DFT results

compound & case & theory & remark & log10 of the reverse rate constant in s⁻¹ at 300 °C, per site at unit coverages \\
\hline
the reaction Ru(chd)(CO)* → Ru(chd)* + CO* on Ru/Si-terminated CsCl-type RuSi(110) precovered with 14.4 Si per nm² & 0.97 nm² cell, chd: 1,3-cyclohexadiene & harmonic transition-state theory on rev-vdW-DF2 & this method missed its lab check on clean surfaces' barriers; the surface itself rearranges; an adsorbed state may be short-lived; the saddle has no imaginary mode on a rigid slab & 5.0 \\